rev-vdW-DF2 run on Ag2TeBr6 in R-3, R-3 order with 67% unlike pairs finished: mean atomic volume = 29.1 A^3/atom
PET-MAD-S 1.6 (machine-learned potential) run on tetragonal Cd2Pd5Mg in #139 finished: elastic stiffness coefficient c44 = 74.57 GPa, Poisson's ratio (Voigt–Reuss–Hill average) = 0.354, vL (polycrystal) = 4.138 km s⁻¹, transverse wave speed cT in a polycrystalline solid = 1.967 km s⁻¹, Debye characteristic temperature from elastic data = 260.8 K
PBEsol run on hexagonal AlFeU in #189 finished: lattice parameter a = 6.426 Å, lattice constant c = 3.963 Å, density = 11.28 g/cm³, mean nearest-neighbour distance = 2.575 Å; vs measured: a = 6.672 Å (Fe2P type)
PBEsol run on hexagonal chromium titanium aluminium carbide in #194, under 10 GPa finished: net magnetic moment μ = 0.06 Bohr magnetons per atom
SevenNet-l3i5 (machine-learned potential) run on rhombohedral Ag3Pt2 in #166 finished: bulk modulus B = 143 GPa
HSE06 run on tetragonal NbTlNa2O4 in #121, (110)-plane biaxial strain: +2% finished: electron band mass = 0.65 m_e
TM run on Sc5RhCu4 in P4/mmm finished: electronic DOS in a window of about ±0.2 eV centered on the Fermi energy = 0.633 states/eV per atom
PBEsol run on SrGa2As2 in P63/mmc finished: elastic stiffness coefficient c44 = 40.21 GPa, Poisson's ratio (Voigt–Reuss–Hill average) = 0.221, vL (polycrystal) = 4.583 km s⁻¹, transverse wave speed cT in a polycrystalline solid = 2.744 km s⁻¹, Debye characteristic temperature from elastic data = 313.2 K